Compound	System	Method	Result
gaseous CuF2	name: copper difluoride	ωB97X-D3(BJ)	r(Cu-F) (center to ligand) 1.730 Å; bond angle ∠(F–Cu–F) 180 °
gaseous CuF(dmap)	name: (1-dimethylamino-2-propoxo)fluorocopper	ωB97X-D3(BJ)	internuclear separation R(Cu–F) 1.785 Å; internuclear separation R(Cu–O) 1.805 Å; internuclear separation R(Cu–N) 2.019 Å; F-Cu-N bond angle 104 °; F-Cu-O bond angle 166 °; N-Cu-O bond angle 89 °